DFT results

1. orthorhombic Cs3IF2 in Immm: r2SCAN+rVV10 average volume per atom 36.4 Å³/atom
2. tetragonal YCr2Fe2 intermetallic in I4/mmm: DFT (r2SCAN) Fe–Fe nearest-neighbor distance 2.31 Å, Cr–Fe nearest-neighbor distance 2.40 Å, Y–Fe nearest-neighbor distance 3.12 Å
3. triclinic NbK2Si6O15 in P-1: DFT (r2SCAN) mean atomic spin moment of niobium including its induced spin density 1 Bohr magnetons
4. rhombohedral Y8PTe4Se3 in R-3m: r2SCAN+rVV10 interband contribution to ε_2 at 3 eV 3.6, interband contribution to ε_2 at 5 eV 8.9